Calculated properties

monoclinic TaW₃GeSi₇ (space group Cm); r2SCAN+SOC (remark: doubtful: the average over energy may be far from the value at the Fermi level itself, and can even change the other way); N(E) within ~0.4 eV of EF 0.197 states/eV per atom
cubic Fe₂CoNi (space group Fm3̄m), at 6 GPa; DFT (PBEsol); N(E) within ~0.2 eV of EF 1.448 states/eV per atom; ⟨vF⟩ 1.993 10⁵ m/s; electron spin polarization in an energy window around EF -79.41 %; highest spin moment of any atom 2.643 μ_B